Simulation summary

1. Ge2SSe in Pmc21, sheet, 4 layers: LAK (remark: doubtful) electron affinity (EA) 3.28 eV
2. Sn in P63/mmc, (0001) surface, 7.7 Å film, hydrogen-capped: DFT (PBE) electron affinity (EA) 4.64 eV
3. (010)-oriented alpha-HAlO₂ surface, 4.3 Å thin film: HSE06@PBE electron affinity (EA) 4.13 eV
4. BiSb₃Se₂Te₄ in Cm, monoclinic, nanosheet, number of layers: 1: revPBE+D3(BJ) electron affinity (EA) 4.20 eV
5. PbI2 in Cmce, sheet, 2 layers: rSCAN electron affinity (EA) 3.75 eV
6. MoWS₃Se in Pm, monoclinic, nanosheet, number of layers: 1: PBE+D3(BJ) (remark: doubtful) electron affinity (EA) 4.03 eV
7. SiGe in R-3m, (11-20) surface, 3.9 Å film, hydrogen-capped: HSE06@PBE electron affinity (EA) 2.57 eV
8. shcherbinaite (V₂O₅), (010) face, 5.8 Å thin film: DFT (PBEsol) electron affinity (EA) 5.11 eV [expt.: V2O5 (Pmmn): electron affinity 6.46 eV]